C14H15O22S4Sc3 (P-1, no. 2) by r2SCAN+rVV10 -> C24 4.1 GPa, C25 -1.3 GPa, C26 -11.2 GPa, C34 0.6 GPa, C35 0.6 GPa, C36 -3.7 GPa
Ga4Co3Mg2 (Fmmm, no. 69) by DFT-r2SCAN (remark: elastically unstable) -> C11 158 GPa, C12 79.0 GPa, C13 34.1 GPa, C22 195 GPa, C23 54.0 GPa, C33 226 GPa
Nb11Hf (Cmmm, no. 65) by DFT-r2SCAN -> C11 200 GPa, C12 164 GPa, C13 134 GPa, C22 209 GPa, C23 122 GPa, C33 237 GPa
Ca2LaFe3O8 (Pmc21) by r2SCAN+U -> C11 226 GPa, C12 119 GPa, C13 94.6 GPa, C22 258 GPa, C23 103 GPa, C33 231 GPa